Simulation summary

1. CaSr4S5 in I4/mmm: r2SCAN+rVV10 (remark: without LO-TO splitting) highest-frequency Γ mode without LO–TO splitting 297 cm-1
2. KNaPrNbO5 in P4/nmm: r2SCAN pressure derivative of the highest mode frequency 9.2 cm-1/GPa, Grüneisen parameter γ_i of the highest-wavenumber mode 0.91, lowest mode Grüneisen parameter γ_i, excluding modes below 50 cm-1 0.12, elastic bulk modulus 80 GPa
3. CdHg2MgTe4 in I-42m: r2SCAN and r2SCAN+rVV10 (remark: signs depend on the cell's orientation) electronic contribution to the electro-optic coefficient r41 -7.28 pm/V, electronic contribution to the electro-optic coefficient r63 -7.01 pm/V
4. Ca2ZnO3 in Cmc21: r2SCAN static dielectric constant κ 9.5